Calculations on the (110) surface of NaSrAs [F-43m] (7.6 Å film) with SOGGA yield an electron affinity χ of 2.9 eV.
Calculations on the (001) MoSi2O6 surface [C2/c, no. 15] (thickness t = 9.7 Å) with vdW-DF-cx yield an electron affinity χ of 6.5 eV.
With r2SCAN meta-GGA, we obtain for W-site Ta (site 1 of 2) in Mn3WO6 [R-3, no. 148] (substituted fraction x = 1/4) (remark: not the ground state) a refractive index at 589 nm of 2.037 and a refractive index at 193 nm of 2.130.
Calculations on a neutral Li interstitial in cubic CdO2 [Pa-3] (24-atom cell) with AM05 yield a calculated HOMO-LUMO gap of 0.238 eV.
With HSE06 hybrid DFT, we obtain for Ba2SO5 [C2, no. 5] an avg. NN distance (O) of 1.497 Å and an avg. NN distance (S) of 1.583 Å.
Calculations on a neutral Ga-on-Pt antisite defect in Ti3Pt2Ga [P4/mmm, no. 123] (24-atom host supercell) with HSE06 hybrid DFT yield an electronic DOS in a window of about ±0.4 eV centered on the Fermi energy of 0.686 states/eV per atom.
Calculations on the (100) Ge3Si surface [P2_1/m, no. 11] (H-terminated 13.7 Å slab) with SG4 yield a calculated min. direct gap of 0.637 eV.
With DFT-LDA, we obtain for the (11-20) Ni3Si4 surface [R-3m, no. 166] (thickness t = 9.0 Å) a vacuum work function of 5.1 eV.
Calculations on Zr4Ru [P-1, no. 2] with r2SCAN meta-GGA yield a cell length a of 3.312 Å, a lattice parameter b of 5.830 Å, a length of lattice vector c of 5.831 Å, a volumetric mass density of 7.473 g/cm3, an average nearest-neighbor distance ⟨dNN⟩ of 2.824 Å and an average distance between Ru and its 8 nearest neighbours of 2.824 Å.
With r2SCAN meta-GGA, we obtain for Y2GeAs [Cmcm] an E_f of -1.4 eV atom⁻¹.
With SCAN, we obtain for the (101) Zn2SiO4 surface [I-42m, no. 121] (thickness t = 12.1 Å) an electron affinity χ of 4.1 eV.
Calculations on Mn-site Fe in PdBi2MnO6 [R3, no. 146] (substituted fraction x = 1/4) with r2SCAN meta-GGA (remark: not the ground state) yield a cell length a of 5.650 Å, a length of lattice vector c of 13.78 Å, a mean distance between the dopant and its 6 nearest neighbours of 2.006 Å and a volumetric strain based on volume per atom of 0.308 %.
With HSE06 hybrid DFT, we obtain for the neutral In self-interstitial in Sr9In3O2 [P-3m1, no. 164] (28-atom host supercell) an electronic DOS in a window of about ±0.4 eV centered on the Fermi energy of 0.690 states/eV per atom.
Calculations on HgZn4Te5 [I-4m2, no. 119] with DFT (PBEsol) (remark: without LO-TO splitting) yield a top zone-centre optical mode of 194 cm^-1.
Calculations on the (100) surface of YPt5Al2 [I4/mmm] (4.1 Å film) with optB88-vdW (remark: doubtful) yield an electronic DOS in a window of about ±0.2 eV centered on the Fermi energy of 0.502 states/eV per atom.
With r2SCAN+rVV10+SOC, we obtain for Pb2Sn2Se2STe [Amm2, no. 38] an E_f of -0.5 eV atom⁻¹.